Computed values

1. Li2O (Fm-3m): PET-OMAD-S (machine-learned potential) isotropic average of the lattice thermal conductivity tensor at 300 K 17.88 W/m-K, average κ_L at 300 K (isotopically pure) 18.39 W/m-K
2. antifluorite Li2Se, -1.6% [001] uniaxial strain: PET-OMAD-S (machine-learned potential) strain energy 0.759 meV per atom, uniaxial tensile stress (negative in compression) -0.883 GPa
3. ordered In0.5Al0.5N (R3m), (0001) in-plane biaxial strain of -1.5%: PET-OMAD-S+D3(BJ) (machine-learned potential) V/N 12 Å³ per atom
4. Ba2ZnWO6 (Fm-3m): mBJ theoretical E_gap 4.0 eV